Computed values

Within r2SCAN and r2SCAN+rVV10, hexagonal Na3Ca3AlSb4 (P6_3mc) is found to have a highest polar longitudinal frequency of 325 cm-1.
AgIn5Se4S4 (P-42m) was studied in r2SCAN and r2SCAN+rVV10, where its highest polar longitudinal frequency equals 325 cm-1.
rhombohedral Ba4IrO6 (R-3c) was studied in r2SCAN and HSE06, where its highest polar longitudinal frequency equals 534 cm-1.
Within r²SCAN, triclinic ordered Hf0.875Ti0.125O2 (P-1) is found to have a highest polar longitudinal frequency of 809 cm-1.
triclinic Zn2Fe(PO4)2 (P-1) was studied in r2SCAN+U and HSE06, where its highest polar longitudinal frequency equals 1294 cm-1.
hexagonal Al2(HPO3)3 (P6_3/m) was studied in r²SCAN, where its highest polar longitudinal frequency equals 2538 cm-1.
Ba4AgF10 (R-3m) was studied in PBEsol+U, where its highest polar longitudinal frequency equals 448 cm-1.
monoclinic LiMo2SbO8 (C2/c) was studied in r²SCAN, where its highest polar longitudinal frequency equals 956 cm-1.
Within r²SCAN, rhombohedral SrSn4(PO4)6 (R-3) is found to have a highest polar longitudinal frequency of 1259 cm-1.
Ba2Ca(BO3)2 (C2/m) was studied in r²SCAN, where its highest polar longitudinal frequency equals 1332 cm-1.
full-Heusler Fe2TaAl (Fm-3m) was studied in r²SCAN, where its highest polar longitudinal frequency equals 392 cm-1.
tetragonal TaBO4 (I4_1/amd) was studied in r²SCAN, where its highest polar longitudinal frequency equals 1164 cm-1.
AgCrZrS4 (Imma) was studied in r2SCAN and PBEsol+U, where its highest polar longitudinal frequency equals 369 cm-1.
orthorhombic TiOF2 (C222_1) was studied in r2SCAN and r2SCAN+rVV10, where its highest polar longitudinal frequency equals 1032 cm-1.
orthorhombic CaFeOSe (Pnma) was studied in r2SCAN and HSE06, where its highest polar longitudinal frequency equals 628 cm-1.
trigonal BaCo2(PO4)2 (P-3) was studied in r2SCAN+U and HSE06, where its highest polar longitudinal frequency equals 1273 cm-1.
corderoite (Hg3S2Cl2) was studied in r2SCAN and r2SCAN+rVV10, where its highest polar longitudinal frequency equals 321 cm-1.
Within r²SCAN, Ca2ZnAs2 (Cmc21) is found to have a highest polar longitudinal frequency of 263 cm-1.
triclinic BaCa2Si3O9 (P-1) was studied in r²SCAN, where its highest polar longitudinal frequency equals 1113 cm-1.
BaBiO2Cl (Cmcm) was studied in r²SCAN, where its highest polar longitudinal frequency equals 583 cm-1.
rhombohedral ordered Cs2K0.5Li0.5GaF6 (R-3m) was studied in r²SCAN, where its highest polar longitudinal frequency equals 567 cm-1.
Within r2SCAN+U and HSE06, monoclinic SrMnGe2O6 (C2/c) is found to have a highest polar longitudinal frequency of 863 cm-1.
triclinic Ag4Hg3Sn2Se9 (P1) was studied in r2SCAN and r2SCAN+rVV10, where its highest polar longitudinal frequency equals 241 cm-1.
trigonal CsCu3O2 (P-3m1) was studied in r²SCAN, where its highest polar longitudinal frequency equals 640 cm-1.